First-principles data

## CaTiPbO5 [P-1]
DFT-r2SCAN results
remark: doubtful: the cell and its end members may not have kept one structure
ΔE_mix vs. P-1 CaTi₂O₅ and P-1 CaPb₂O₅: 48.67 meV atom⁻¹